DFT results

* PbCd3Se2Te2 (Pm), neutral Te-on-Cd antisite (site 3 of 3), 32-atom cell, from the pure elements: HSE06 defect formation energy 2.31 eV
* triclinic NaLiMnS2 (P1, No. 1), neutral Li-on-Na antisite, 30-atom supercell, referenced to the pure elements: mBEEF (remark: doubtful: it includes the strain energy of another functional's geometry) defect formation energy 0.04 eV